SnSbO2I (I4mm) by B3PW91 => calculated minimum direct band gap 2.884 eV
LaIrGa5 (P4/mmm) by vdW-DF2 (remark: without LO-TO splitting) => highest optical phonon frequency at Γ 195 cm-1
tetragonal Zr4PdAg3 (P4/mmm) by GGA-PBEsol => intrinsic resistivity at 300 K 26.0 μΩ cm
hexagonal Ti6PdSn2 (P-62m) by MACE-MPA-0 (machine-learned potential) => lowest zone-centre optic mode frequency (negative when imaginary) 85.48 cm-1
CrLi8 (I4/mmm) by GGA-PBEsol => N(E) within ~0.2 eV of EF 0.423 states/eV per atom, spin polarization around the Fermi energy -11.75 %, isotropic shear modulus μ (Hill approximation) 7.95 GPa, E_Hill 20.60 GPa, elastic stiffness constant C11 33.71 GPa, elastic stiffness constant C12 2.43 GPa
triclinic C6H4ClNO2 (P1), at 1 gigapascals by r2SCANh => calculated bandgap 3.98 eV
trigonal Ta2WV2C5 (P3m1) by PET-OMat-S (machine-learned potential) => enthalpy of formation -0.20 eV/atom
tetragonal VFe2Rh (I4/mmm) by GGA-PBEsol (remark: doubtful) => density 9.403 g/cc, mean nearest-neighbour distance 2.529 Å, lattice parameter a 3.576 Å, c-axis lattice parameter 7.335 Å, average nearest-neighbor distance at the 12-coordinate V site 2.550 Å
orthorhombic perovskite YInO3, [001], [010] shear strain component = +0.75% by GGA-PBEsol => lowest zone-centre optic mode frequency (negative when imaginary) 29.45 cm-1, ⟨ε∞⟩ 4.664, mean long-wavelength refractive index 2.160
trigonal MgH2CdO2Cl2 (P3m1) by r2SCAN+D4 => hole eff. mass (directional harmonic avg.) 1.235 m_0
Ni2PdCu3P6 (R-3) by GGA-PBEsol => bulk modulus K 144 GPa
tetragonal CaCu2P (I-4m2) by PET-OMat-S (machine-learned potential) => lowest zone-centre optic mode frequency (negative when imaginary) 92.57 cm-1
LaAlO3 (Imma) by HSE => calculated minimum direct band gap 5.312 eV [experiment: LaAlO3 (perovskite, R-3c): band gap = 5.6 eV]
tetragonal CrFe2Rh (I4/mmm) by GGA-PBEsol (remark: doubtful) => net magnetic moment μ 0.60 μB per atom
trigonal Ga2Al2AsSb3 (P3m1), (11-20)-plane biaxial strain: +1% by r²SCAN => N(E) within ~0.2 eV of EF 0.023 states/eV per atom, strain energy per atom 2.105 meV per atom, avg. in-plane stress (+ = tension) 1.209 GPa
rhombohedral BaZnAsI (R-3m) by rVV10 => bulk modulus K 25 GPa